DFT results

Compound  Symmetry  System  Functional  Orientationally averaged κ_lat at 600 K from r2SCAN [W m-1 K-1]  Minimum over directions of the lattice thermal conductivity κl at 600 K from r2SCAN Boltzmann transport [W m-1 K-1]  Anisotropy factor κ_lat(max)/κ_lat(min) at T = 600 K from the BTE with the r2SCAN meta-GGA  r2SCAN BTE mode-averaged phonon linewidth normalized by frequency at 600 K [%]  Fraction of the phonon thermal conductivity carried by interband tunneling at 600 K (r2SCAN BTE) [%]
ilmenite-type magnesium metagermanate  -  temperature: 600  Boltzmann equation in r²SCAN  7.72  6.63  1.25  2.69  8.60
zirconium orthogermanate  I41/a  temperature: 600  Boltzmann equation in r²SCAN  6.72  5.03  1.50  2.46  9.65